Computed values

pristine RuAl (110) facet, surface Ru atom (bonded to 6 Al and 4 Ru, and to O of the adsorbate; 0.2 Å above the adsorbate-free surface's top heavy atom; one of 2 alike) beside intact adsorbed O2, adsorbed at an areal density of 1.00/nm² by r2SCAN+rVV10 (remark: at best metastable, as a reacted form is lower) -> minimum Ru–Al bond length 2.61 Å, maximum Ru–Al bond length 2.77 Å, smallest bonded Ru–Ru distance 2.86 Å, length of the longest ruthenium–ruthenium bond 3.08 Å, Ru–O bond length to the adsorbate 1.93 Å